First-principles data

compound; symmetry; case; functional; remark; result
w-BN; No. 186; neutral N-site vacancy (V_N), 48-atom host supercell; PBEsol; -; "total magnetization of the cell 1 Bohr magnetons; maximum local spin moment 0.339 Bohr magnetons"
Zr2GeSiO8; No. 82; neutral Zr-site vacancy (V_Zr) (site 2 of 2), 24-atom host supercell; PBE; -; "total magnetization of the cell 4 Bohr magnetons; maximum local spin moment 0.460 Bohr magnetons"
Al4BAs5; No. 160; neutral As on the Al site (As_Al) (site 2 of 4), 40-atom host supercell; LDA; doubtful; "total magnetization of the cell 0.316 Bohr magnetons; maximum local spin moment 0.036 Bohr magnetons"
3C-SiC; -; In incorporated on the Si sublattice (In_Si), site fraction 1/27; r²SCAN; doubtful; total magnetization of the cell 1 Bohr magnetons
Ti2MnCdO6; No. 7; Al incorporated on the Cd sublattice (Al_Cd), site fraction 1/4; LDA; "not the ground state; doubtful: the moment doesn't fit the electron count, so bands are partly filled on this k-mesh"; "total magnetization of the cell 19.64 Bohr magnetons; maximum local spin moment 4.649 Bohr magnetons"
InSbNi2O6; No. 146; Sn incorporated on the In sublattice (Sn_In), site fraction 1/4; PBEsol; doubtful; "total magnetization of the cell 0.430 Bohr magnetons; maximum local spin moment 1.389 Bohr magnetons"
MoWS4; P-3m1; Sb substituting for W, 1 in 8; PBE+D3(BJ); doubtful; total magnetization of the cell 0.920 Bohr magnetons
AlBP2; P-4m2; Si substituting for P, 1 in 16; mBJ; doubtful; total magnetization of the cell 1 Bohr magnetons
Cr4S3Se3; No. 146; neutral Cr-site vacancy (V_Cr) (site 2 of 4), 30-atom host supercell; PBEsol; doubtful: the moment doesn't fit the electron count, so bands are partly filled on this k-mesh; "total magnetization of the cell 1.177 Bohr magnetons; maximum local spin moment 2.581 Bohr magnetons"
Mo2SeTe3; No. 164; Bi incorporated on the Te sublattice (Bi_Te) (site 1 of 3), 5.56% Bi-doped; PW91; doubtful; "total magnetization of the cell 0.082 Bohr magnetons; maximum local spin moment 0.013 Bohr magnetons"
AlCuAsBr; No. 24; Pb incorporated on the Al sublattice (Pb_Al), with 12.5% lead and -1.6% equibiaxial strain parallel to (001) in the ordered crystal's frame; revPBE+D3; doubtful; "total magnetization of the cell 0.106 Bohr magnetons; maximum local spin moment 0.040 Bohr magnetons"
Ge15Si; No. 156; neutral Ge-site vacancy (V_Ge) (site 10 of 15), 48-atom host supercell; rev-vdW-DF2; doubtful; "total magnetization of the cell 0.434 Bohr magnetons; maximum local spin moment 0.043 Bohr magnetons"